1. HfO2 (Pca21), Ta on Hf's site next to interstitial H, charge -3, spin 1/2, about C1 symmetry, nucleus: O with 3 Hf at 2.03 to 2.13 Å, 3.26 Å from the atom with the most spin: r2SCAN on HSE06 geometries (remark: the electron may be partly the host's own; in a test radical the isotropic part was over 25% off the all-electron value) ¹⁷O hyperfine coupling (Axx + Ayy + Azz)/3 -11.2 MHz, A_dip(¹⁷O) (A∥ = A_iso + 2A_dip) -2.18 MHz
2. hydroxyl-covered (0001) face of alpha-Al2O3 with 15.3 bridged OH groups/nm², band of the Si-O stretch of O bonded to two Al and Si (mixed with the bend of OH bonded to two Al; skeletal bend at Si bonded to three C and O; one mode per cell) at the reacting site before the step O-SiMe3* + AlMe3 → O-AlMe2* + SiMe4 (earlier: SiMe3(NMe2) binds at O-H and loses NMe2 as HNMe2), cell area 1.4 nm²: rev-vdW-DF2 average length of the stretching bonds 1.666 Å
3. ZrO2:La,Sc (antipolar Pbca, La = 3.12% of cations, Sc = 3.12% of cations, compensating V_O = 1.56% of O sites), unstressed, disorder represented by a single Zr30LaScO63 quasirandom cell: DFT (r2SCAN) (remark: not checked against measurements) computed band gap Eg (counting any defect levels) 4.03 eV
4. CoSi2 (Fm-3m), cleavage through a sheet of C on Si sites in the (111) plane, fluorite-type structure, 2.05 C per nm² or 1 per 4 primitive cells of the plane, neutral cell, cut between atomic planes 1.53 Å apart, with Si outermost on both sides: PBEsol on rescaled r2SCAN geometries (remark: not checked against measurements; may be of another magnetic state) W_sep(with C) − W_sep(pure) per C atom for rigid cleavage 0.56 eV, rigid-block cohesive strength estimated at the separation of maximum traction in r2SCAN 31.3 GPa, relative change in maximum cleavage stress with respect to the pristine crystal, estimated at the separation where the r²SCAN traction peaks 7.2 %
5. reaction Ti(N(CH3)2)4(g) + 2 SiH3Cl(g) → TiSi2(s) + 2 HN(CH3)2(g) + 2 CH3NCH2(g) + 2 H2(g) + 2 HCl(g): optB88-vdW//rev-vdW-DF2 (remark: this method missed its lab check, putting depositions too far uphill) reaction energy without zero-point or thermal corrections 4.28 eV, ΔrG at 200 °C, pi = 1 bar for every gas 0.95 eV, ΔrG at 300 °C, pi = 1 bar for every gas 0.31 eV, ΔrG at 400 °C, pi = 1 bar for every gas -0.33 eV
6. amorphous InZnO_x (In/Zn = 1/5), Zn atom (bonded to 4 O at 1.88 to 1.97 Å), quenched, defect-free, sample ID 4: DFT (r2SCAN) (remark: such values missed their lab check; a learned potential made the glass) ⁶⁷Zn C_Q -11.4 MHz, quadrupole asymmetry parameter η 0.34
7. Ge(111), with one H on each top Ge atom, Mo atom (in ClMoO2; bonded to 2 O and Cl, and to Ge of the surface) of the adsorbed product of the step Ge-H* + MoO2Cl2 → Ge-MoO2Cl* + HCl, coverage 0.80 per nm²: r2SCAN ΔSCF on r2SCAN+rVV10 geometries (remark: not checked against measurements; the product may have lower forms; less sure for a transition metal in a compound) initial-state Mo 3d5/2 binding-energy shift vs. Mo bound to 2 O and 2 Cl in MoO2Cl2(g) -1.33 eV
8. fcc nickel, C_i center, at the energy minimum of the migration path: DFT-PBEsol (remark: the same calculation in RPBE missed its lab check) elastic dipole P, with Pij = P δij (positive for expansion of the host) 10.3 eV
9. bare (10-10) facet of AlN, band of the antisymmetric Al-N stretch of N bonded to three Al and Hf (the 2nd highest in wavenumber of 3 such; one mode per cell) at the reacting site after the step Hf(NMe2)4 → Hf(NMe2)3* + NMe2*, cell area 0.9 nm²: HSE06-D3(BJ) (remark: the product may have lower forms) average length of the stretching bonds 1.887 Å
10. cleavage of the Sn–O bond by H3PO4 in water for the Sn(OH)3-OSn(OH)3 cluster model of SnO2, plus 6 explicit H2O, etchant conc. 1 M, route beginning with attachment of the incoming group to the metal: B3LYP-D4/C-PCM (remark: this method missed its lab check; the metal has fewer neighbors than in many solids, so may react far more easily than its film; the metal may hold too few waters; ωB97M-V's barriers on metals are below measured ones; forms with a further bridge, which can be much lower, were left out) Gibbs free energy increase at 25 °C between the two points that define the ωB97M-V barrier 74.6 kJ mol⁻¹
11. amorphous InZnO_x (In/Zn = 2/1), O atom (bonded to 4 In at 2.12 to 2.22 Å), quenched, defect-free, sample ID 7: DFT (r2SCAN) (remark: such values missed their lab check; a learned potential made the glass) ¹⁷O quadrupole coupling constant (C_Q) 3.22 MHz, quadrupole asymmetry parameter η 0.74
12. HfO2/SiO2 on strained Si0.75Ge0.25(001) lattice-matched in plane to Si, O atom (bonded to 2 Si at 1.61 to 1.64 Å with an angle of 132°; 4.2 Å from the defect's centre; 0.8 Å into the amorphous SiO2 from the Si0.75Ge0.25/SiO2 interface at the channel's upper face) at a Si vacancy with added 2 H (charge -1; spin moment 1 μB; 2.5 Å into the Si0.75Ge0.25 from the Si0.75Ge0.25/SiO2 interface at the channel's upper face) in a stack: r2SCAN ΔSCF on HSE06 geometries (remark: atoms' shifts narrowly missed their lab check; one small model of the interface; the alloy is an ordered stand-in; the mean of any spin-split line) O 1s BE shift vs. the same atom without the defect -0.13 eV
13. In-Ga-Zn oxide (amorphous, 10:1:1 metal atomic ratio), O atom (bonded to 4 In; 3.34 Å from the defect) at an O vacancy (charge 0; the missing O was bonded to 4 In; nearest metals In at 1.7 Å, In at 2.0 Å, In at 2.5 Å, In at 2.9 Å and Zn at 3.7 Å): DFT (r2SCAN) (remark: not checked against measurements; a learned potential made the glass; with the core hole its sign may differ) initial-state O 1s core-level shift (CLS) from the mean O binding energy in the defect-free film -0.16 eV, O 1s binding energy shift without final-state effects, relative to the same atom in the absence of the defect -0.10 eV
14. pristine (110) face of RuAl, ordered monolayer of the thiol C11H25NS (R-SH → RS* + ½ H2, R = 11-aminoundecyl), 3.99 × 10¹⁴ molecules/cm², 1 per cell: optB88-vdW on rev-vdW-DF2 geometries (remark: not checked against measurements; r2SCAN+rVV10's magnetism here may be an artefact) ΔE_rxn per molecule (vs uncoated surface + gas, negative if favourable) -3.44 eV
15. Ca and Nb co-doped wurtzite GaN (8.33% and 4.17% of cation sites, respectively), unstressed, disorder represented by a single Ga42Ca4Nb2N48 quasirandom cell: hybrid DFT (HSE06) (remark: not checked against measurements) cell parameter a 3.248 Å, c 5.226 Å
16. copper dialuminide (No. 140), vacancy-mediated migration of Ir, starting from an Ir_Al–V_Al pair, whose minimum-energy arrangement puts Ir on the Cu sublattice: optB86b-vdW on r2SCAN geometries (remark: not checked against measurements; a lower, disordered structure isn't counted; the host rearranges differently round the pair and the lone vacancy) vacancy–solute binding energy, positive for attraction 0.41 eV
17. β-gallium oxide (No. 12), Os_Ga center, charge +1, spin 1, on the Ga site with 6 O at a mean 2.00 Å, about Cs symmetry, nucleus: O with 2 Ga at 1.88 Å and 1 Os at 1.96 Å, 1.96 Å from the atom with the most spin: r2SCAN on HSE06 geometries (remark: in a test radical the isotropic part was over 25% off the all-electron value) ¹⁷O hyperfine coupling (Axx + Ayy + Azz)/3 -10.2 MHz, A_dip(¹⁷O) (A∥ = A_iso + 2A_dip) -6.45 MHz
18. a bilayer of H-MoSTe (Te-Mo-S from the bottom) on H-MoSTe (S-Mo-Te from the bottom) in AbA BcB stacking, sites lettered from the bottom, anions in capitals: rev-vdW-DF2 (remark: not checked against measurements) E_VBM − E_vac (top side) -6.115 eV, conduction band edge with respect to the vacuum level above the slab -5.189 eV
19. reaction Ni(cyclo[CCHCHCHCH])(Cp)* → Ni(Cp)* + cyclo[CCHCHCHCH]* on Al-terminated Ni2Al3(10-11): optB88-vdW//rev-vdW-DF2 (remark: the same calculation in rev-vdW-DF2 missed its lab check; the barrier may be too low, as DFT didn't follow the whole path) energy barrier for the surface reaction from the adsorbed initial state 0.26 eV
20. hydroxylated α-cristobalite SiO2(101) with 4.9 single silanols per nm², reaction O-Ta(NMe2)4* + OH → O-Ta(NMe2)3(OH)* + NMe2 (ligand's substitution by a radical; following O-H* + Ta(NMe2)5 → O-Ta(NMe2)4* + HNMe2; the grafted Ta is bonded to one O of the surface), 1.63 nm² surface cell: r2SCAN+rVV10 (remark: the saddle may be that of another motion) q_Bader of the reacting Ta atom at the TS 2.81 e, q_Bader of the reacting N atom at the TS -0.81 e, q_Bader of the reacting O atom at the TS -1.22 e
21. gas-phase dissociative ionization e⁻ + In(NMe2)2 → In(NMe2) + NMe2⁺ (rearranged) + 2 e⁻: r2SCAN-D4//ωB97X-D3(BJ) (remark: not checked against measurements) thermochemical threshold at 0 K 6.65 eV
22. the gas-phase oxidative addition Ru(PhEt) + Cl2 → Ru(PhEt)Cl2, PhEt: ethylbenzene: ωB97M-V//ωB97X-D3(BJ) (ωB97X-V for some structures) (remark: this method missed its lab check on transition metals' reaction enthalpies) 298 K reaction enthalpy -497.7 kJ mol⁻¹, Gibbs free energy of reaction at 100 °C and 1 bar -436.7 kJ mol⁻¹, Gibbs free energy of reaction at 200 °C and 1 bar -419.7 kJ mol⁻¹, Gibbs free energy of reaction at 300 °C and 1 bar -402.7 kJ mol⁻¹, Gibbs free energy of reaction at 400 °C and 1 bar -385.7 kJ mol⁻¹
23. quartz-type germanium dioxide, nearest-neighbor Al_Ge–F_O pair, charge +1, spin 1/2, about C1 symmetry, nucleus: Ge with 4 O at 1.73 to 1.75 Å, 4.03 Å from the atom with the most spin: r2SCAN on HSE06 geometries (remark: HSE06, which gave the structure, may spread the hole too far) ⁷³Ge NQCC (eQV_zz/h) 9.83 MHz, spin-up minus spin-down electron count in the atom's Voronoi cell -0.002 electrons
24. 4H-silicon carbide, nearest-neighbor B_C–V_C pair, kk configuration on C sites, total magnetic moment 0 μ_B for q = +1 and 1 μ_B for q = 0: DD-r2SCAN (remark: such barriers missed their lab check, and real ones can be far lower) Eb (Marcus), electron capture, q = +1 0.29 eV, classical hole capture barrier at charge 0 from the configuration coordinate diagram 1.07 eV, Eb (Marcus), hole capture, q = 0 0.83 eV
25. beta-silicon nitride (No. 176), Re_Si center, charge 0, spin 1/2, about Cs symmetry, nucleus: Si with 4 N at 1.69 to 1.74 Å, 3.03 Å from the atom with the most spin, mean of 2 alike: hybrid DFT (HSE06) spin-up minus spin-down electron count in the atom's Voronoi cell 0.007 electrons, Np↑ − Np↓ in the atom's PAW sphere 0.001 electrons, Nd↑ − Nd↓ in the atom's PAW sphere 0.002 electrons
26. gas-phase dissociative ionization e⁻ + SiMe3(NEtMe) → SiMe3⁺ + NEtMe + 2 e⁻: CCSD(T)//ωB97X-D3(BJ) (remark: not checked against measurements) thermochemical threshold at 0 K 10.36 eV
27. acetic acid adsorbed on fluorinated bixbyite In2O3(111), with 10.1 F per nm², coverage 0.56 per nm², intact: r2SCAN+rVV10 (remark: one of several forms of this termination) net Bader charge of the adsorbate 0.06 e, vacuum level shift ΔE_vac due to adsorption -0.47 eV
28. bare Rh(111), ordered monolayer of the sulfonic acid C6H6O3S (R-SO3H → RSO3* + ½ H2, R = phenyl), 3.22 molecules per nm², 1 per cell: rev-vdW-DF2 (remark: this kind of calculation missed its lab check; such tilts were far too large) θ_tilt of the chains (vs surface normal) 3 °
29. gaseous Si2H3, name: disilenyl radical: binary-encounter-Bethe (BEB) theory on G0W0 levels//ωB97X-D3(BJ) (remark: not checked against measurements) electron-impact ionization rate constant (Maxwellian EEDF, Te = 2 eV) 7.2e-16 m³/s, electron-impact ionization rate constant (Maxwellian EEDF, Te = 3 eV) 4.5e-15 m³/s, electron-impact ionization rate constant (Maxwellian EEDF, Te = 5 eV) 2.2e-14 m³/s, electron-impact ionization rate constant (Maxwellian EEDF, Te = 10 eV) 9.1e-14 m³/s
30. In-Ga-Zn oxide (amorphous, 2:3:1 metal atomic ratio), Ga atom (bonded to 5 O; 2.50 Å from the defect) at interstitial H (charge +1; as a hydroxyl; nearest metals Ga at 2.4 Å, Ga at 2.5 Å, Ga at 2.6 Å, In at 2.8 Å and Zn at 2.8 Å): DFT (r2SCAN) (remark: not checked against measurements; a learned potential made the glass; without the cell's charged background, about 0.2 eV higher per unit of positive charge; with the core hole its sign may differ) initial-state Ga 1s core-level shift (CLS) from the mean Ga binding energy in the defect-free film 0.16 eV, Ga 1s binding energy shift without final-state effects, relative to the same atom in the absence of the defect 0.04 eV
31. diffusion of the interstitial N along the coincidence interface of Al3Sc(111) with Ta-terminated WC-type TaN(0001), 1:4 coincidence cell, rotation angle 0°, TaN strained by -1.6% and -1.6%: DFT (r2SCAN) (remark: this method missed its lab check; an idealized interface) barrier height for diffusive migration along [10-1] 1.32 eV, barrier height for diffusive migration along [-12-1] 1.32 eV, minimum migration barrier over directions, relative to the bulk value 0.26 eV, migration barrier in the easiest direction minus the bulk's, plus the segregation energy -0.14 eV
32. polar orthorhombic (space group No. 29) HfO2 with Ca on 3.12% of cation sites, compensating V_O on 1.56% and uncompensated V_O on 3.12% of O sites, zero external stress, one special quasi-random Hf31CaO61 cell, domain-wall-free switching with interchange of the spacer and polar layers: DFT-PBEsol (remark: the same calculation in r2SCAN+rVV10 missed its lab check; real films switch at far lower fields) ideal coercive field from the steepest point of the switching energy profile, forward 14.5 MV/cm, intrinsic coercive field from max. dE/dP along the path, backward switching 9.1 MV/cm